Simulation summary

bimolecular gas-phase addition step Si₂H₆ + WOF₄ → W(SiH₃O)(SiH₃)F₄ | CCSD(T)//ωB97X-D3(BJ) (remark: not checked against measurements) | reaction enthalpy at 298 K 20.3 kJ/mol
vapor-phase ligand metathesis of HfI₄ with Ga(CH₃)₃ giving Hf(CH₃)I₃ and Ga(CH₃)₂I | CCSD(T)//ωB97X-D3(BJ) (remark: not checked against measurements) | reaction enthalpy at 298 K 20.9 kJ/mol
gas-phase reaction MoO₂(acac)2 + CH₃OH ⟶ MoO(CH₃O)(acac)2(OH), an addition, acac: acetylacetonate | PW6B95-D3(BJ)//ωB97X-D3(BJ) (ωB97X-V for some structures) (remark: not checked against measurements) | reaction enthalpy at 298 K 11.7 kJ/mol
gas-phase ligand exchange Rh(hfac)(CO)2 + BH3 → RhH(CO)2 + BH2OC(CF3)(CHC(CF3)(O)), hfac: hexafluoroacetylacetonate | ωB97M-V//ωB97X-D3(BJ) (remark: not checked against measurements) | reaction enthalpy at 298 K 3.8 kJ/mol | Gibbs energy of reaction at 100 °C and 1 bar -15.4 kJ/mol | Gibbs energy of reaction at 200 °C and 1 bar -21.1 kJ/mol | Gibbs energy of reaction at 300 °C and 1 bar -26.9 kJ/mol | Gibbs energy of reaction at 400 °C and 1 bar -32.7 kJ/mol